Simulation summary

With r2SCAN+D3(BJ), we obtain for the (110) face of Rh5V4 in I4/mmm, No. 139 (film thickness 11.3 Å) a work function of 4.64 eV.

With GGA-PBEsol, we obtain for a (100)-oriented film of RuCaP (thickness ≈ 12 Å, indices referred to the ordered cell, Sr substituted for the outermost Ca) a mean nearest-neighbour (NN) spacing of 2.530 Å, a distance between the outermost atomic planes of 11.06 Å and a nearest-neighbour distance from a substitution site to the rest of the slab of 3.003 Å.

Calculations on Ta3Nb4CN6 in I4mm with r2SCAN+SOC yield an E_form of -1.06 eV/atom.

Calculations on VNCl4 in P-1, No. 2 with r2SCAN+D3(BJ) yield a lattice parameter along the a axis of 5.887 Å, a unit-cell parameter b of 7.093 Å and a cell parameter along the c axis of 7.624 Å.

With r2SCAN+D3(BJ)-ATM, we obtain for Hf(Pt)⁰ (site 1 of 2) in Pt4HfSe10 in P-3m1, No. 164 (45-atom simulation cell, with respect to the elemental phases) a formation enthalpy of -2.48 eV.

Calculations on the (11-20) face of Al3Cu2Ta3 in P3m1, No. 156 (film thickness 10.9 Å) with PET-OMAD-S (machine-learned potential) yield a surface formation energy of 1.73 J/m².

With PET-MAD-S 1.6 (machine-learned potential), we obtain for the (100) face of AlZn7 in I4/mmm, No. 139 (film thickness 9.7 Å) a surface formation energy of 1.07 J/m².

Calculations on the (010) face of Ni2Co2Ru3 in Cm, No. 8 (film thickness 6.4 Å) with HSE (remark: doubtful: the run may have ended in a false, metastable or unconverged electronic or spin state) yield a magnetization M of 1.47 Bohr magnetons per atom.

With HSE, we obtain for the (110) face of Au2PtMg3 in P4/mmm, No. 123 (film thickness 9.0 Å) (remark: doubtful: it includes the strain energy of another functional's geometry) a surface formation energy of 1.01 J/m².

With vdW-DF2, we obtain for the (100) face of GaAg2SrSi in I4mm, No. 107 (film thickness 4.4 Å) (remark: doubtful) a density of states N(E) averaged over approximately EF ± 0.2 eV of 0.455 states/eV per atom.

With r2SCAN+rVV10, we obtain for Co2RhIr5Zr8 in Cm, No. 8 a calculated bandgap energy of 0.00 eV.

Calculations on V(La)⁰ in Zn2AgLa in Fm-3m, No. 225 (32-atom simulation cell, with respect to the elemental phases) with r²SCAN (remark: doubtful) yield a formation enthalpy of 0.93 eV.

Calculations on Pb(In) in InSc2Se in P63/mmc, No. 194 (site fraction 1/8) with optPBE-vdW yield a density of states N(E) averaged over approximately EF ± 0.4 eV of 0.596 states/eV per atom.

Experiment gives undoped MgO (rock-salt, Fm-3m) a band gap of 7.8 eV (approximate). With GGA-PBEsol, we obtain for V(O)⁰ (site 1 of 3) in MgO (magnesium oxide) in Ibam, No. 72 (supercell of 48 atoms) a calculated largest spacing between adjacent energy levels near the Fermi level of 1.820 eV and a calculated highest occupied to lowest unoccupied eigenvalue gap of 1.385 eV.

Calculations on Pt(i)⁰ in PtRhSr6 in P-31c, No. 163 (supercell of 32 atoms) with r²SCAN yield a density of states N(E) averaged over approximately EF ± 0.4 eV of 0.561 states/eV per atom.

Calculations on MgRb2Cl2Br2 in I4/mmm, No. 139 with HSE yield a calculated Eg^dir of 5.636 eV.

With GGA-PBEsol, we obtain for Ni3PdSc4 in R-3m, No. 166 (remark: without LO-TO splitting) a maximum zone-center phonon frequency (no LO-TO splitting) of 263 1/cm.

Calculations on Mo3Rb2As3 in P-6m2, No. 187 with HSE yield a density of states N(E) averaged over approximately EF ± 0.4 eV of 0.305 states/eV per atom.

Calculations on Ru(Sc)⁰ (next to 4 Pt and 4 Ru) in PtRu2Sc3 in P-3m1, No. 164 (supercell of 36 atoms) with LDA yield a density of states N(E) averaged over approximately EF ± 0.4 eV of 0.499 states/eV per atom.

Calculations on a neutral In vacancy in In3GaAl2N6 in R3 (24-atom cell, from the pure elements) with r²SCAN yield a formation enthalpy of 6.09 eV.

Calculations on the (001) face of EuMoO4 (europium(II) molybdate) in I41/a, No. 88 (film thickness 11.5 Å) with r²SCAN yield a magnetization M of 1.17 Bohr magnetons per atom.

With GGA-PBEsol, we obtain for Mg(i)⁰ in ZnMg11Ba in C2/m, No. 12 (52-atom simulation cell, with respect to the elemental phases) a formation enthalpy of 1.09 eV.

Calculations on InRh2Fe in Fm-3m, No. 225 with r²SCAN yield a density of states N(E) averaged over approximately EF ± 0.2 eV of 0.911 states/eV per atom, a mean Fermi velocity ⟨vF⟩ of 2.081 10⁵ m/s, a spin polarization around the Fermi energy of -62.21 % and a maximum site-projected spin moment of 3.499 μ_B.

With r²SCAN, we obtain for the (110) face of ordered In0.5Al0.5Bi in I-42d, No. 122 (film thickness 4.6 Å) a mean nearest-neighbour (NN) spacing of 2.768 Å, a separation of the film's two opposite outermost atomic planes of 3.171 Å and a smallest interatomic separation of 2.719 Å.

Calculations on the (100) face of Pd3Ti in I4/mmm, No. 139 (film thickness 9.7 Å) with r²SCAN yield a work function of 4.44 eV.

With LDA, we obtain for O(i)⁰ in AlInSc4N6 in P2/m, No. 10 (24-atom simulation cell, with respect to the elemental phases) (remark: doubtful: it includes the strain energy of another functional's geometry) a formation enthalpy of -0.68 eV.

Calculations on Cr2La2CSi2 in I4/mmm, No. 139 with HSE yield a cell volume per atom of 18.6 Å³/atom.

With GGA-PBEsol, we obtain for V(Ru)⁰ (site 3 of 3) in PdRu3Sc4 in P4/mmm, No. 123 (32-atom simulation cell, with respect to the elemental phases) a formation enthalpy of 1.45 eV.

With r²SCAN, we obtain for the (11-20) face of MgGeSb2 in P3m1, No. 156 (film thickness 4.4 Å) an EA of 4.29 eV.

With GGA-PBEsol, we obtain for the (10-10) face of SnIrU in P-62m, No. 189 (film thickness 12.6 Å) a surface formation energy of 1.57 J/m².

With r2SCAN+D3(BJ)-ATM, we obtain for the (100) face of ScSeS in P21, No. 4 (film thickness 7.4 Å) (remark: doubtful: the cells may differ in a second way, such as a distortion that only some of them made, so their differences needn't come from the stated change) an EA of 3.67 eV.

Calculations on Cu4Pt3 in R3, No. 146 with optB88-vdW (remark: doubtful: it includes the strain energy of another functional's geometry) yield an E_form of -0.08 eV/atom.